DFT results

compound & symmetry & functional & remark & enthalpy of mixing ΔH$_{mix}$ from the C2 end members Al$_5$P$_2$As$_3$ and Al$_5$P$_2$Sb$_3$ [meV atom⁻¹] \\
\hline
ordered AlP$_{0.4}$Sb$_{0.2}$As$_{0.4}$ & C2 & HSE12s+SOC & doubtful: it includes the strain energy of another functional's geometry & 9.963 \\
ordered AlP$_{0.4}$Sb$_{0.4}$As$_{0.2}$ & P1 & HSE & doubtful: it includes the strain energy of another functional's geometry & 9.016 \\